Calculated properties

GaAl3O6 in R3 | r2SCAN | mass per unit volume: 4.67 g/cm3 | decomposition energy (negative if stable): 10 meV atom⁻¹ | cohesive energy: 6.06 eV/atom
KSmAg6Sc3NbO12 in P312, no. 149 | r2SCAN | mass per unit volume: 5.74 g/cm3
Sc2SnO5 in C2/c, no. 15 | r2SCAN+rVV10 | mass per unit volume: 4.94 g/cm3 | decomposition energy (negative if stable): 39 meV atom⁻¹ | cohesive energy: 6.41 eV/atom
Co8Sn in I4/mmm, no. 139 | r2SCAN | mass per unit volume: 9.19 g/cm3 | decomposition energy (negative if stable): 96 meV atom⁻¹ | cohesive energy: 4.47 eV/atom | total density of states (TDOS) at EF: 0.53 per eV per atom
VRe in Pm-3m, no. 221 | r2SCAN | mass per unit volume: 14.28 g/cm3 | decomposition energy (negative if stable): -61 meV atom⁻¹ | cohesive energy: 6.55 eV/atom | total density of states (TDOS) at EF: 0.43 per eV per atom
Cd3MnFe4Ga4S16 in P-42m | r2SCAN | mass per unit volume: 3.78 g/cm3 | decomposition energy (negative if stable): 39 meV atom⁻¹ | cohesive energy: 3.71 eV/atom
Co6BeSi12 in C2/m, no. 12 | r2SCAN | mass per unit volume: 5.10 g/cm3 | decomposition energy (negative if stable): 39 meV atom⁻¹ | cohesive energy: 4.98 eV/atom | total density of states (TDOS) at EF: 0.21 per eV per atom
Na3FeSc2Ir2O9 in P-6m2 | r2SCAN | mass per unit volume: 6.41 g/cm3 | cohesive energy: 5.35 eV/atom